Calculated properties

Task: estimate the DFT-PBEsol result for Zr$_2$Zn$_2$Ag$_2$InAl (space group P$\bar{4}$m2, no. 115).
Answer: density of states within about 0.2 eV of the Fermi level 0.375 states/eV per atom, shear modulus (Hill average) 27.70 GPa, Young's modulus (Hill average) 76.86 GPa, elastic constant C11 160.3 GPa, elastic constant C12 78.07 GPa and elastic constant C13 103.3 GPa

Task: estimate the DFT-r2SCAN result for Hf3S2 (space group I4/mmm).
Answer: density of states within about 0.2 eV of the Fermi level 0.289 states/eV per atom

Q: What does HISS give for ScHfZnCd (space group P4mm, no. 99)?
A: The density of states within about 0.2 eV of the Fermi level is 0.491 states/eV per atom and the mean Fermi velocity is 4.171 10⁵ m/s.

Q: What does MVS give for ZrTiMo$_2$N$_4$ (space group Pmmm, no. 47)?
A: The density of states within about 0.2 eV of the Fermi level is 0.579 states/eV per atom.

Task: estimate the WC result for NbRu$_2$Pt (space group P4/mmm, no. 123) (+1.12% shear strain between [100] and [001]).
Answer: density of states within about 0.2 eV of the Fermi level 0.774 states/eV per atom, mean Fermi velocity 4.588 10⁵ m/s, energy relative to the unstrained cell 1.269 meV/atom and shear stress 2.474 GPa

Task: estimate the DFT-PBEsol result for Ti3Ag2NiGaAl2 (space group Amm2).
Answer: density of states within about 0.2 eV of the Fermi level 0.765 states/eV per atom, shear modulus (Hill average) 53.90 GPa, Young's modulus (Hill average) 142.3 GPa, Poisson's ratio (Hill average) 0.320, longitudinal speed of sound in a polycrystal 5.581 km/s and transverse speed of sound in a polycrystal 2.871 km/s

Task: estimate the SCAN result for Nb$_2$H (space group C222, no. 21).
Answer: density of states within about 0.2 eV of the Fermi level 0.579 states/eV per atom and mean Fermi velocity 5.016 10⁵ m/s

Q: What does DFT-r2SCAN give for zirconium carbide (ZrC) (space group P6/mmm, no. 191)?
A: The density of states within about 0.2 eV of the Fermi level is 0.442 states/eV per atom.

Task: estimate the DFT-PBEsol result for L10 VIr (space group P4/mmm, no. 123) (+3.6% shear strain between [110] and [001]).
Answer: density of states within about 0.2 eV of the Fermi level 1.085 states/eV per atom, mean Fermi velocity 4.453 10⁵ m/s, energy relative to the unstrained cell 9.076 meV/atom and shear stress 5.966 GPa

Q: What does AM05 give for BaRh$_2$B$_2$ (space group I4/mmm, no. 139)?
A: The density of states within about 0.2 eV of the Fermi level is 0.253 states/eV per atom.

Q: What does MS-B86bl give for AuB$_3$ (space group P$\bar{6}$m2, no. 187) (on the lattice of IrB3)?
A: The density of states within about 0.2 eV of the Fermi level is 0.055 states/eV per atom.

Q: What does DFT-PBEsol give for Al$_4$BNAs$_4$ (space group R3m, no. 160) (on the lattice of Al4BNP4)?
A: The density of states within about 0.2 eV of the Fermi level is 0.078 states/eV per atom.